DFT results

* isolated Mo adatom on Ag(110): r2SCAN+rVV10 d_TS(ad–Ag), shortest, lowest-barrier hop 2.77 Å, adatom height at the transition state of the easiest hop, relative to the clean surface's outermost atom 1.12 Å, net atomic charge from Bader analysis at the saddle of the easiest hop 0.43 e, size of the adatom's Hirshfeld spin moment at the activated state of the easiest hop 4.17 μB